crystal	symmetry	case	method	remark	result
delta-WN	No. 187	+1.6% biaxial strain in the (0001) plane, other dimensions held	DFT-PBE	doubtful	strain energy per atom 13.42 meV per atom
Ni2AuSb	No. 225	-	MACE-MPA-0 (machine-learned potential)	-	isotropic shear modulus μ (Hill approximation) 8.58 GPa; E_Hill 25.21 GPa; C11 142.4 GPa; C12 134.9 GPa; C44 14.80 GPa; polycrystalline Poisson's ratio ν (Hill average) 0.469